First-principles data

K2NaZnB5O10 in C2/c by DFT (r2SCAN) -> energy spacing of the two uppermost valence bands 0.00 eV
AgCuSnSe4 in Imma by DFT (r2SCAN) -> absolute local spin moment on Cu including SOC 0.17 μ_B
Tl2Mn2InS6 in C2/m by DFT (r2SCAN) -> DOS at the Fermi level (SOC included) 0.33 per eV per atom
YHfGa6 in P4/mmm by DFT (r2SCAN) -> imaginary dielectric function ε_2 (interband only) at 0.5 eV 142, imaginary dielectric function ε_2 (interband only) at 0.75 eV 63, imaginary dielectric function ε_2 (interband only) at 1 eV 32, imaginary dielectric function ε_2 (interband only) at 1.25 eV 21, imaginary dielectric function ε_2 (interband only) at 1.5 eV 20, imaginary dielectric function ε_2 (interband only) at 2 eV 29
UHCl6 in P-1 by r2SCAN+rVV10 -> m_e* at 13° from b 8.6 m0, electron mass 21° off the [01−1] direction 26 m0
LaCo2Ga in R-3m by r2SCAN with spin–orbit coupling -> MAE/V -1.19 MJ/m³, anisotropy energy E_ani -0.29 meV per magnetic atom
Mg8PdSn2 in Immm by DFT (r2SCAN) -> V/N 21.6 Å³/atom
Rb4Ag2SbP in Amm2 by r2SCAN+rVV10 -> calculated E_g 1.46 eV
Sc2InSe in R3m by DFT (r2SCAN) -> formation energy -1.08 eV/atom
GdNi5Si3 in Pnma by DFT (r2SCAN) -> DOS at the Fermi level 0.46 per eV per atom
C7H3OClF2 in P-1 by r2SCAN+rVV10 -> shear modulus G 5.9 GPa, Young's modulus of elasticity 15.4 GPa, Poisson's ratio 0.30, mass per unit volume 1.83 g/cm^3, B 12.1 GPa, universal anisotropy index A^U 6.1
LaRuPF in P4/nmm by DFT (r2SCAN) -> zz component of the La electric-field-gradient tensor in its principal axis system -4.11 ×10²¹ V/m², electric field gradient asymmetry η at the lanthanum nucleus 0.00, La quadrupolar coupling constant C_Q (absolute value) 20.5 MHz, frequency of the uppermost La NQR line 4.38 MHz, zz component of the Ru electric-field-gradient tensor in its principal axis system 2.69 ×10²¹ V/m², electric field gradient asymmetry η at the ruthenium nucleus 0.00
Mg2ScPN4 in Pmn21 by DFT (r2SCAN) -> E above hull 92 meV per atom, E_coh 5.05 eV/atom, mass per unit volume 3.20 g/cm^3
HfCoNiGa in F-43m by DFT (r2SCAN) -> reflectivity at 450 nm 36 %, reflectivity at 550 nm 57 %, reflectivity at 633 nm 58 %, reflectivity at 650 nm 57 %
Zn2In3 in P6_3/mmc by DFT (r2SCAN) -> closest Zn–Zn contact distance 2.55 angstrom, shortest Zn–In bond length 2.79 angstrom
LaSiP3 in P2_1/c by DFT (r2SCAN) -> stiffness coefficient c46 0.5 GPa
YScNi2Bi2 in Pm by DFT (r2SCAN) -> shortest Ni–Bi bond length 2.65 angstrom, shortest Sc–Ni bond length 2.66 angstrom, shortest Y–Ni bond length 2.74 angstrom
Cu3Au4Al2 in C2/m by DFT (r2SCAN) -> Cu 3d PDOS at E_F (states/eV/Cu atom) 0.091, Au 5d PDOS at E_F (states/eV/Au atom) 0.089, Al 3p PDOS at E_F (states/eV/Al atom) 0.40
C29H33BNO2P in P1 by r2SCAN+rVV10 -> V/N 9.2 Å³/atom
TiNiH3 in Cmcm by DFT (r2SCAN) -> Ti 3d PDOS per atom integrated over occupied states 3.0, DOS-weighted average of E − E_F over occupied Ti 3d states -2.86 eV, Ni 3d PDOS per atom integrated over occupied states 8.9, DOS-weighted average of E − E_F over occupied Ni 3d states -2.41 eV, H 1s PDOS per atom integrated over occupied states 1.2, DOS-weighted average of E − E_F over occupied H 1s states -6.94 eV
MnZr2Se4 in C2/m by DFT (r2SCAN) -> average atomic basin volume of manganese from Bader analysis 12.2 Å3, average atomic basin volume of zirconium from Bader analysis 14.2 Å3, average atomic basin volume of selenium from Bader analysis 28.9 Å3
Ag7Au3Al in P3m1 by DFT (r2SCAN) -> product of resistivity and electron mean free path along the least favourable axis 15.0 ×10⁻¹⁶ Ω m²
Co2PtSe6 in C2/m by hybrid DFT (HSE06) -> calculated E_g^SOC 0.00 eV
AgBi3Te5 in C2/m by r2SCAN+rVV10 -> stiffness coefficient c46 -1.2 GPa